[r2SCAN+rVV10 with HSE06 band edges] CeO2(110) (fluorite structure) covered by Sb(0001): Schottky barrier to the conduction band = 1.77 eV
[r2SCAN with HSE06 band edges] ScAu on Ge(110) (remark: this method failed its lab check): Schottky barrier to the conduction band = 0.42 eV, Schottky barrier to the valence band = 0.23 eV
[r2SCAN+rVV10] P-6m2 InSe(0001) on Amm2 BaTiO3(100): interface separation energy = 0.34 J m-2, minimum distance across the interface d_min = 3.04 Å, interfacial dipole shift = -0.16 eV
[r2SCAN+rVV10] Pm-3m YAg(100) with a P63/mmc Ta4AlC3(0001) overlayer: interface separation energy = 3.07 J m-2, minimum distance across the interface d_min = 2.63 Å, work function difference (Ta4AlC3 minus YAg) = 0.88 eV
[r2SCAN+rVV10 with HSE06 band edges] P41212 Ti5Si4(001) contact to F-43m ThNiSn(100) (remark: this method failed a lab check: a barrier's change between two metals on one substrate): Schottky barrier to the conduction band = 0.10 eV, Schottky barrier to the valence band = 0.14 eV
[r2SCAN+rVV10] F-43m ZnSe(110)/F-43m AlAs(110) interface (remark: this method missed its lab check): ΔEc (ZnSe relative to AlAs) = -0.36 eV
[r2SCAN+rVV10] TiO2(101) (rutile structure) covered by Cu(111): equilibrium interfacial distance d0 = 1.90 Å
[r2SCAN+rVV10 with HSE06 band edges] Pnma GeSe(100)/P42/mnm GeO2(100) interface: ΔEv (GeSe relative to GeO2) = 3.96 eV, ΔEc (GeSe relative to GeO2) = 1.54 eV
[r²SCAN] Pt/GaN junction, Pt(001) on GaN(0001), with Sb_N at the interface, areal density 0.71 × 10¹⁴ cm⁻² (remark: a nearly equal site gives another shift; the reference site may not be converged; an idealized interface; this method failed its lab check on Si and Ge): segregation energy from bulk GaN = -4.87 eV
[r2SCAN+rVV10 with HSE06 band edges] CeO2(111) (fluorite structure) covered by Pb(111): Schottky barrier to the conduction band = 0.82 eV
[r2SCAN+rVV10] R32 Ni3S2(01-12) on R-3m Bi2Se3(0001) (remark: this method failed a lab check: work of separation): interface separation energy = 1.20 J m-2
[r2SCAN+rVV10] Pnna BiNbO4(010) with a P63mc GaN(11-20) overlayer: interface separation energy = 1.17 J m-2, minimum distance across the interface d_min = 1.99 Å, interfacial dipole shift = 2.14 eV
[r2SCAN with HSE06 band edges] ZrH on top of Si(111) (remark: this method failed its lab check): Schottky barrier to the conduction band = 0.17 eV, Schottky barrier to the valence band = 0.95 eV
[r2SCAN+rVV10 with HSE06 band edges] Pm-3m ScPd3(111) contact to R-3 CaPtF6(01-12) (remark: this method failed a lab check: a barrier's change between two metals on one substrate): Schottky barrier to the conduction band = 1.52 eV, Schottky barrier to the valence band = 3.12 eV
[r2SCAN+rVV10] Cmc21 Mg2PN3(100) with an I4/mmm In(110) overlayer (remark: this method failed a lab check: work of separation): interface separation energy = 0.85 J m-2
[r2SCAN+rVV10 with HSE06 band edges] P21/m HfSe3(10-1) on P21/c Mg3P2O8(011): ΔEv (HfSe3 relative to Mg3P2O8) = 3.77 eV, ΔEc (HfSe3 relative to Mg3P2O8) = -2.65 eV
[r2SCAN+rVV10] Fm-3m Cu(100) with a Fm-3m HfC(100) overlayer: interface separation energy = 2.34 J m-2, minimum distance across the interface d_min = 2.02 Å, work function difference (HfC minus Cu) = -0.71 eV
[r2SCAN+rVV10] R-3m RbNdS2(0001) with a P63/mmc Ta2GaC(0001) overlayer (remark: this method failed a lab check: work of separation): interface separation energy = 0.46 J m-2
[r²SCAN] Ir3Co on a SiO2 substrate (remark: a learned potential made the glass): effective metal work function = 4.878 eV, workfunction of the detached gate metal = 5.166 eV, unrelaxed W_sep = 0.662 J m-2
[r2SCAN+rVV10 with HSE06 band edges] P63/mmc WB2(10-12) contact to P63/m Si3N4(10-10) (remark: this method failed a lab check: a barrier's change between two metals on one substrate): Schottky barrier to the conduction band = 3.34 eV, Schottky barrier to the valence band = 2.45 eV
[r²SCAN] BaGe on top of Si(111): interfacial energy γ = 0.47 J m-2
[dielectric-dependent PBE0] amorphous La0.6Ta0.4O1.9 on monolayer MoS2 (remark: a learned potential made the glass; this method failed its lab check): calculated band gap of the dielectric = 5.873 eV
[r2SCAN+rVV10 with HSE06 band edges] Pm-3m ThTe(111) contact to C2/c SrAl4O7(100) (remark: this method failed a lab check: a barrier's change between two metals on one substrate): Schottky barrier to the conduction band = 0.79 eV, Schottky barrier to the valence band = 4.80 eV
[r2SCAN+rVV10] B-terminated Mo2B(001) (CuAl2 structure) covered by Pb(111): work of interfacial separation per unit area = 1.47 J m-2, effective work of adhesion min(W_sep, 2γ_metal) = 0.93 J m-2, wetting angle = 0 deg, equilibrium interfacial distance d0 = 2.08 Å
[r2SCAN with HSE06 band edges] Mo8P5 on top of AlN(10-10) (remark: this method failed its lab check): Schottky barrier to the conduction band = 2.38 eV, Schottky barrier to the valence band = 3.23 eV
[r2SCAN+rVV10] P4mm BaTiO3(100) with an Immm K2PtS2(011) overlayer: interface separation energy = 0.55 J m-2, minimum distance across the interface d_min = 2.73 Å, interfacial dipole shift = -1.36 eV
[HSE06 with r2SCAN's spin-orbit shift] ZnPS3 on SnSb2Te4: calculated bandgap of SnSb2Te4 = 0.585 eV, calculated bandgap of ZnPS3 = 3.430 eV
[r2SCAN+rVV10] R-3 NiTiO3(0001) with a P63/mmc MgMoN2(0001) overlayer: interface separation energy = 3.27 J m-2, minimum distance across the interface d_min = 2.06 Å
[r2SCAN+rVV10] Fm-3m HfN(100) with a P63/mmc AuSn(10-11) overlayer: interface separation energy = 2.08 J m-2, minimum distance across the interface d_min = 2.41 Å, work function difference (AuSn minus HfN) = 2.46 eV
[r²SCAN] largely disordered Tl3Ta on a HfO2 substrate, with 7 interfacial O atoms per nm² (remark: a learned potential made the glass): workfunction of the detached gate metal = 4.156 eV
[r2SCAN+rVV10] P63/mmc Co(0001) with a Fm-3m HfO2(111) (distorted by relaxation) overlayer (remark: it rests on a soft mode; this method missed its lab check): static dielectric constant ε⊥ of the film perpendicular to its plane = 41.0
[r2SCAN+rVV10] P4/mmm Sr2Nb5O9(001) on Fm-3m Xe(100): minimum distance across the interface d_min = 3.14 Å, interfacial dipole shift = 0.97 eV